Within GGA-PBEsol, tetragonal In₄GaAs₄N [I4/m] (remark: doubtful: the cell and its end members may not have kept one structure) is found to have an energy of mixing from In4GaN5 and In4GaAs5 in the I4/m structure of 90.48 meV/atom.